Simulation summary

U₂ScNi₉ (space group R3m) by r²SCAN => average energy of a set of vacancies 0.68 eV
PdPt2Bi2 (space group R-3m) by r²SCAN => average energy of a set of vacancies 1.12 eV
PrCoAl₄ (space group Pmma) by r²SCAN => average energy of a set of vacancies 1.34 eV
Fe₂Co₁₃ (space group P1̄) by r²SCAN => average energy of a set of vacancies 1.72 eV